Computed values

AlIn₃PAsSb₂ (#38) was studied in r²SCAN, where its mean In–neighbor distance (4 nearest neighbors) equals 2.708 Å.